First-principles data

When CdP2 [Pna21] is calculated with DFT (r2SCAN), the total-energy difference E − E_P43212 is 0.33 meV per atom.
When diamond-cubic germanium [#227] is calculated with PET-OMat-S (machine-learned potential), the total-energy difference E − E_P43212 is -132.1 meV per atom.